Simulation summary

Compound	Space group	Case	Method	Result
W₂MoSi₆	Immm	(001) facet, film thickness 9.7 Å	DFT (r2SCAN)	work function 5.0 eV
CsCl-type RuSi	Pm-3m	(110) surface, 8.2 Å film	DFT (PBEsol)	density of states within about 0.2 eV of the Fermi level 0.494 states/eV per atom